A surface Si atom (bonded to 3 O, and to C of the adsorbate; 1.2 Å below the adsorbate-free surface's top heavy atom) beside reacted InMe3 (split into C2H6In (on O) and CH3 (on Si)) on CH3-terminated amorphous SiO2 (4.1 Si-CH3 nm⁻²) (coverage 0.69 × 10¹⁴ cm⁻²) was studied in r2SCAN+rVV10 (remark: one small patch, and a learned potential made the glass; other products may be lower), where its min. Si-O bond distance equals 1.61 Å, its length of the longest silicon–oxygen bond equals 1.62 Å and its substrate–adsorbate bond distance d(Si–C) equals 1.84 Å.